First-principles data

r2SCAN predicts that Fe$_{4}$MnTa$_{5}$ (space group P4/mmm, tetragonal) has a mean atomic volume of 14.3 Å^3/atom.

r2SCAN gives AuPtZr$_{2}$ (space group P2$_{1}$/m, monoclinic) a R(450 nm) of 43 %, a R(550 nm) of 51 %, a R(633 nm) of 54 % and a R(650 nm) of 54 %.

r2SCAN gives AlMoTi$_{6}$ (space group R-3m, rhombohedral) a d$_{NN}$(Ti–Mo) of 2.66 Å, a shortest Ti–Ti distance of 2.73 Å and a d$_{NN}$(Ti–Al) of 2.85 Å.

r2SCAN gives Co$_{5}$Pt$_{4}$ (space group I4/mmm, tetragonal) a CIELAB lightness of 85, a CIELAB a* of 0.00, a CIELAB b* of 1 and a CIELAB chroma C* of 1.